We ran r2SCAN meta-GGA on diffusion of Zn along the fcc Al Σ5 (210)[001] symmetric tilt GB (remark: this method missed its lab check) and found that its segregation energy relative to the most stable site in bulk Al (negative = favourable) is -0.21 eV.